Compound & System & Method & Remark & Energy of the heaped or upright form less the flat-lying form [eV] \\
\hline
a 3-atom Ru cluster on Ir(111) & unreacted with the surface & RPBE & the same calculation in r2SCAN+rVV10 missed its lab check; its magnetic state differs between methods & 1.69 \\